Computed values

formula & space group & case & theory & remark & result \\
\hline
WTi$_{5}$Ge$_{2}$Si$_{2}$ & Cmmm & - & r2SCAN meta-GGA & - & calculated band gap 0.00 eV \\
Mg$_{2}$Ba$_{3}$ & P4/mmm & (101) slab, slab thickness = 8.4 Å & DFT (PBEsol) & - & surface energy 0.50 J/m² \\
CuAu$_{8}$ & I4/mmm & (001) slab, slab thickness = 3.9 Å & r2SCAN+D3(BJ) & doubtful: it includes the strain energy of another functional's geometry & surface energy 1.49 J/m² \\
PtZrSe$_{4}$ & C2/m & iodine dopant on a selenium site (next to 3 Pt), substituted fraction x = 1/24 & HSE06+D3(BJ) & - & calculated widest gap near the Fermi level 0.350 eV; calculated gap between filled and empty levels 0.000 eV \\
La$_{4}$Se$_{3}$SO$_{4}$ & Cm & - & DFT (PBEsol) & - & density 6.177 g/cm³; mean distance to the nearest neighbour 2.361 Å; lattice constant a 5.966 Å; lattice constant b 13.43 Å; lattice constant c 5.961 Å; β of the conventional cell 90.05 ° \\
Hf2PdNiSi4 & Pm & Sb substituting for Si (site 4 of 4), 1 in 16 & OFR2 & - & density of states within about 0.4 eV of the Fermi level 0.477 states/eV per atom \\
CoAg & P-3m1 & - & r2SCAN meta-GGA & - & density of states within about 0.2 eV of the Fermi level 0.526 states/eV per atom; mean Fermi velocity 5.179 10⁵ m/s; spin polarisation near the Fermi level -48.84 %; largest spin moment on one atom 2.026 μB \\
AuPt$_{3}$ & P4/mmm & - & WC & - & density of states within about 0.4 eV of the Fermi level 1.245 states/eV per atom \\
Pt$_{2}$VSe$_{4}$Te$_{2}$ & C2/m & neutral tellurium vacancy, 27-site supercell, all Δμ = 0 relative to the elemental phases & rVV10 & - & formation energy 1.49 eV \\
Cu$_{2}$AgI$_{4}$ & I$\bar{4}$ & neutral silver antisite on the copper site (site 2 of 2), simulation box of 35 atoms & DFT (PBEsol) & - & density of states within about 0.4 eV of the Fermi level 0.673 states/eV per atom \\
Y$_{2}$SiMoO$_{8}$ & C2 & neutral molybdenum antisite on the yttrium site (site 1 of 2), 24-site supercell, all Δμ = 0 relative to the elemental phases & r2SCAN meta-GGA & - & formation energy 7.01 eV \\
TaZr$_{3}$Se$_{8}$ & R$\bar{3}$m & two-dimensional crystal, 1 ML & r2SCAN+D3(BJ) & - & work function 5.07 eV \\
Al$_{2}$Ru & I4/mmm & mercury dopant on an aluminum site, substituted fraction x = 1/18 & DFT-LDA & doubtful: it includes the strain energy of another functional's geometry & substitution energy 2.13 eV \\
AlIn$_{3}$Sb$_{4}$ & I$\bar{4}$2m & gallium dopant on an indium site (site 2 of 2), substituted fraction x = 1/12 & DFT (PBEsol) & - & substitution energy -0.04 eV \\
GaIr$_{2}$ & P2/m & neutral gallium vacancy, supercell size: 24 atoms, chemical potential limit: Ga-rich & DFT (PBEsol) & - & formation energy 2.61 eV \\
CeOBiS$_{2}$ & P4/nmm & - & PET-OMat-S (machine-learned potential) & - & volume 22.2 Å³ per atom \\
ScCuIn & P63/mmc & Y substituting for Sc, 1 in 12 & DFT-LDA & doubtful: it includes the strain energy of another functional's geometry & substitution energy 0.08 eV \\
Rh$_{3}$YB$_{2}$ & P6/mmm & sulfur dopant on a boron site, substituted fraction x = 1/12 & vdW-DF & - & density of states within about 0.4 eV of the Fermi level 0.368 states/eV per atom \\
Co2PtNi8 & C2/m & (100) surface, 12.3 Å film & HSE06 hybrid DFT & doubtful: it includes the strain energy of another functional's geometry & surface energy 1.60 J/m² \\
BiSb$_{2}$GaTe$_{6}$ & P1 & two-dimensional crystal, 2-layer stack & v2-sregTM & doubtful & ionization potential 5.21 eV \\
TlHCl2 & P21/m & - & rVV10 & - & lowest optical phonon at the zone centre (negative if imaginary) 22.07 cm⁻¹ \\
Gd6BiO12 & R-3 & neutral O vacancy (next to 1 Bi), 38-atom cell, from the pure elements & r2SCAN meta-GGA & - & formation energy 0.85 eV \\
Ti2TaBi & P4/mmm & - & r2SCAN meta-GGA & - & lattice constant a 3.504 Å; lattice constant c 6.125 Å; density 10.72 g/cm³; mean distance to the nearest neighbour 2.891 Å; shortest distance between two atoms 2.868 Å \\
Pt2NiCu3 & C2/m & (110) surface, 10.1 Å film & GAM & - & work function 4.57 eV \\
Cd2HgSTe2 & I-4m2 & neutral Hg-on-S antisite, 30-atom cell, from the pure elements & DFT (PBEsol) & - & formation energy 2.66 eV \\
Co$_{2}$ZrHf$_{3}$ & Pmc2$_{1}$ & rhodium dopant on a cobalt site (next to 5 Hf and 2 Zr), substituted fraction x = 1/8 & r2SCAN meta-GGA & - & density of states within about 0.4 eV of the Fermi level 0.685 states/eV per atom \\
Ga$_{2}$PdCa$_{5}$ & Fmmm & indium dopant on a gallium site, substituted fraction x = 1/8 & HSE06 hybrid DFT & doubtful: it relaxed to a cell whose proportions differ from the given one's by over 8% & substitution energy 0.20 eV \\
AlGa$_{5}$InSb$_{7}$ & Cm & neutral antimony vacancy (site 6 of 7), 28-site supercell, all Δμ = 0 relative to the elemental phases & r2SCAN+D4 & - & formation energy 3.21 eV \\
BeAg2SnS4 & I-4 & (100) surface, 11.3 Å film & HISS & - & ionization potential 6.39 eV \\
HfNbO8Ti2 & C222, no. 21 & - & r2SCAN meta-GGA & - & lattice constant a 5.512 Å; lattice constant b 9.924 Å; lattice constant c 5.509 Å \\
Al$_{2}$Mn$_{2}$YC & P4/mmm & neutral manganese antisite on the aluminum site, 24-site supercell, all Δμ = 0 relative to the elemental phases & r2SCAN meta-GGA & - & formation energy 1.16 eV \\
Sn$_{2}$IrEu & Cmcm & (001) slab, slab thickness = 7.5 Å & DFT (PBEsol) & doubtful & density of states within about 0.2 eV of the Fermi level 1.252 states/eV per atom \\